Computed values

| formula | method | remark | reaction energy relative to isolated adsorbed species, without coadsorbate interactions [eV] |
|---|---|---|---|
| the reaction ZrHCp2Cl* → ZrCp2Cl* + H* on Al-terminated D023-ZrAl3(110) | RPBE//rev-vdW-DF2 | this method puts whole depositions too far uphill | 0.21 |
| CCCHCO(ads) → CHCC(ads) + CO(ads) on Rh(100) | r2SCAN+rVV10//rev-vdW-DF2 | not checked against measurements | -0.46 |